Computed values

When AlMnTe$_{4}$ (space group P2/m) is calculated with r2SCAN+rVV10, the stiffness coefficient c$_{15}$ is -0.9 GPa.